DFT results

WC predicts that BeZnS2 [Pmn21] has a me* of 0.39 mₑ.
HSE06 predicts that Mg3S2Te [No. 8] has a me* of 0.25 mₑ.